Simulation summary

crystal	symmetry	method	remark	SnTe–CaTe mixing energy (Fm-3m endmembers as reference) [meV per atom]
Ca3SnTe4	Pm-3m	SG4	doubtful: the cell and its end members may not have kept one structure	20.02